Q: What does HSE06+SOC give for electrons in Li3AsO4 [Pmn21]?
A: The Seebeck coefficient at 300 K (doping 1e+18 per cm³) is -422 μV/K, the Seebeck coefficient at 300 K (doping 1e+19 per cm³) is -230 μV/K and the Seebeck coefficient at 300 K (doping 1e+20 per cm³) is -78 μV/K.

Q: What does DFT (r2SCAN) give for NdNi2Al3 [P6/mmm]?
A: The highest mode slope is 6.8 cm-1/GPa, the highest mode Gruneisen parameter is 1.74, the least Gruneisen parameter of modes from 50 cm-1 is 0.21 and the bulk modulus is 116 GPa.

Task: estimate the r²SCAN+rVV10 result for KCaBr3 (potassium calcium bromide) [Pnma].
Answer: rms displacement along one axis at 298 K (K) 0.189 Å, rms displacement along one axis at 298 K (Ca) 0.132 Å and rms displacement along one axis at 298 K (Br) 0.170 Å

Task: estimate the r²SCAN+U result for CoPtIrO6 [P-31c] (T = 300 K).
Answer: lattice thermal conductivity 10 W/(m K), isotopically pure lattice thermal conductivity 10 W/(m K), lattice thermal conductivity in 100 nm grains 7.2 W/(m K), lattice thermal diffusivity 3.7 mm²/s, isochoric heat capacity 2.83 MJ/(m³ K) and heat capacity weighted anharmonic linewidth percent of frequency 0.95

Task: estimate the PBEsol+U result for BaAg2F6 [P-31m].
Answer: electronic permittivity 2.78, ionic permittivity 5.20, refractive index 1.67, birefringence 0.271, reflectance below the gap 0.062 and electronic polarisability 14.5 Å³ per formula unit

Task: estimate the HSE06+SOC result for ordered Ba0.5Sr1.5Ge [Pmc2_1].
Answer: undoped Seebeck coefficient (c, 300 K) -526 μV/K, undoped Seebeck coefficient (c, 600 K) -228 μV/K and undoped Seebeck coefficient (c, 900 K) -177 μV/K

Task: estimate the HSE06+SOC result for Ag2CdSiTe2Se2 [Fmm2].
Answer: undoped Seebeck coefficient with scattering by density of states (600 K) -755 μV/K and undoped Seebeck coefficient with scattering by density of states (900 K) -494 μV/K

Task: estimate the r²SCAN+SOC result for mobile electrons in SiP2O7 (silicon diphosphate) [P2_1/c].
Answer: Seebeck coefficient at 600 K (doping 1e+18 per cm³) -495 μV/K, Seebeck coefficient at 600 K (doping 1e+19 per cm³) -299 μV/K and Seebeck coefficient at 600 K (doping 1e+20 per cm³) -125 μV/K